First-principles data

Calculations on cubic Ti₃BiH [Pm-3m] with r2SCAN yield a principal EFG component Vzz at the Ti site of -5.19 ×10²¹ V/m², a η of the EFG at Ti of 0.07, a magnitude of CQ(Ti) of 31.0 MHz, a highest Ti NQR frequency of 6.64 MHz and a principal EFG component Vzz at the H site of 0.00 ×10²¹ V/m².
With r2SCAN, we obtain for tetragonal TaPd₉Zn₂ [P4/mmm] a principal EFG component Vzz at the Ta site of -1.99 ×10²¹ V/m², a η of the EFG at Ta of 0.00, a magnitude of CQ(Ta) of 153 MHz, a highest Ta NQR frequency of 32.7 MHz, a principal EFG component Vzz at the Zn site of 0.52 ×10²¹ V/m² and a η of the EFG at Zn of 0.00.